According to PET-OMat-S+D3(BJ) (machine-learned potential), a neutral W vacancy (next to 4 S and 2 Se) in a sheet of W3S5Se (27-atom cell, from the pure elements) has an E_form of 5.4 eV.

At the GGA-PBE level, the (11-20) surface of CoCu2 [P-3m1] (film thickness 3.7 Å) shows a magnetic moment per atom of 0.6 μB/atom.

At the RPBE level, CrB4 [Immm] shows a density of states N(E) averaged over approximately E_F ± 0.4 eV of 0.132 states/eV per atom.

According to PW91, MgZn [Pmma] has a density of states N(E) averaged over approximately E_F ± 0.4 eV of 0.298 states/eV per atom.

According to r²SCAN, the (010) surface of Ga3AlAs2P2 [Cm] (film thickness 5.9 Å) has a ⟨d_NN⟩ of 2.367 Å, a film thickness measured between the outermost atomic centers of 4.465 Å and a minimum distance between any two atoms of 2.316 Å.

At the GGA-PBEsol level, the (001) surface of LiAg2 [P2/m] (film thickness 20.7 Å) shows a WF of 4.0 eV.

At the HSEsol level, a lead-on-gallium substitution (Pb_Ga) (site 1 of 2) in GaAlN2 [P3m1] (1-in-8 replacement) (remark: doubtful) shows a total spin magnetic moment of the cell of 0.500 μ_B and a maximum atom-resolved spin moment of 0.124 μ_B.

At the HSE06@PBE level, antimony(III) phosphate [P2_1/m] shows a calculated direct gap E_g,dir of 5.106 eV.

According to PW91, Sn2GeSi21 [Cm] (remark: doubtful: the gap is so narrow that the bands may be inverted) has a m_h* (harmonic average over directions) of 0.236 m0.

According to LDA, the (010) surface of RuRhCoAl3 [Amm2] (film thickness 4.1 Å) (remark: doubtful: it includes the strain energy of another functional's geometry) has a surface formation energy of 2.7 J m-2.

According to PET-OMat-S (machine-learned potential), Fe12SnPbBi2 [P-6m2] has an E_f of 0.3 eV per atom.

According to GGA-PBE, the (100) surface of IrO2 [P42/mnm] (9.0 Å film) has a density of states N(E) averaged over approximately E_F ± 0.2 eV of 0.708 states/eV per atom.

In experiments on AlSb (phase not stated), the ionisation energy is 5.22 eV (photothreshold). At the HSE06@PBE level, the (11-20) surface of wurtzite aluminium antimonide [P6_3mc] (film thickness 8.7 Å) shows an ionization energy of 5.4 eV.

According to HSE, an atomically thin sheet of Cr2AsPS8 has a magnetic moment per atom of 0.5 μB/atom.

Experiment gives V (Im-3m) a work function of 4.12 eV (thermionic). At the GGA-PBEsol level, the (311) surface of V [Im-3m] (6.8 Å film) shows a WF of 3.9 eV.

At the LDA (VWN) level, the (001) surface of MnCu5 [P2/m] (film thickness 12.7 Å) (remark: doubtful: it includes the strain energy of another functional's geometry) shows a surface formation energy of 1.7 J m-2.

According to LDA, the (11-20) surface of Si4C [R3m] (film thickness 5.2 Å) has a density of states N(E) averaged over approximately E_F ± 0.2 eV of 0.167 states/eV per atom.

According to GGA-PBE, the (110) surface of pyrite-type ZnSe2 [Pa-3] (6.6 Å film) (remark: doubtful: it includes the strain energy of another functional's geometry) has a surface formation energy of 0.3 J m-2.

At the PBE+D3(BJ) level, a sheet of TiMoS4 [Cm] (2 layers) shows a WF of 6.2 eV.

According to r²SCAN, a neutral phosphorus vacancy (V_P) (site 2 of 3) in Al6P5As [Pmm2] (simulation box of 24 atoms) (remark: doubtful: the moment doesn't fit the electron count, so bands are partly filled on this k-mesh) has a calculated largest spacing between adjacent energy levels near the Fermi level of 0.581 eV and a calculated occupied-unoccupied gap of 0.000 eV.

At the r²SCAN level, the (100) surface of SiGe [Ama2] (5.9 Å film, hydrogen-capped) shows a film thickness t between the outermost non-hydrogen atom centers of 3.955 Å and a shortest distance between non-H atoms of 2.346 Å.

According to PBE0@PBE, the (11-20) surface of CdBeSeTe [P3m1] (film thickness 6.2 Å) has a calculated direct gap E_g,dir of 3.429 eV.

At the GGA-PBEsol level, a lead-on-zirconium substitution (Pb_Zr) in rock-salt zirconium mononitride [Fm-3m] (1-in-16 replacement) shows a substitution energy of 7.1 eV.

At the revPBE level, a selenium-on-sulfur substitution (Se_S) (5-fold site) in Ba2CuHgS4 [P4/mmm] (1-in-16 replacement) (remark: doubtful) shows a density of states N(E) averaged over approximately E_F ± 0.4 eV of 0.124 states/eV per atom.

At the LAK level, the (100) surface of KCu3S2 [C2/m] (film thickness 13.2 Å) shows a CBM depth below vacuum of 2.9 eV.

According to PBE+D3, an atomically thin sheet of BiSbSTe2 [C2/m] (1-layer slab) has an E_f of -0.2 eV per atom.

According to MEAM (force field), the (110) surface of MnFeCo2 [P4mm] (film thickness 6.9 Å) has a surface formation energy of 2.0 J m-2.

In the lab, Se (γ, hexagonal, P3121) shows a density of 4808 kg/m³. At the r2SCAN+D3(BJ) level, elemental selenium [C2] shows an a of 7.471 Å, a lattice constant b of 4.321 Å, a cell parameter along the c axis of 5.021 Å, a crystallographic density D_x of 4.855 g/cm3, a ⟨d_NN⟩ of 2.383 Å and an average bond length from Se to its 2 closest atoms of 2.384 Å.

According to GGA-PBEsol, a neutral O interstitial in Hf3ZrO8 [I-42m] (24-atom cell) has a largest displacement of a host atom of 0.916 Å.

At the GGA-PBEsol level, a neutral tantalum vacancy (V_Ta) in TaWSi4 [Cmmm] (36-atom supercell, referenced to the pure elements) shows an E_form of 3.9 eV.

At the GGA-PBE level, the (10-10) surface of cobalt(III) fluoride [R-3c] (film thickness 4.4 Å) (remark: not the ground state) shows a surface formation energy of 0.1 J m-2.

At the LDA level, an atomically thin sheet of 2H-niobium disulphide (1-layer slab) shows a density of states N(E) averaged over approximately E_F ± 0.2 eV of 0.854 states/eV per atom.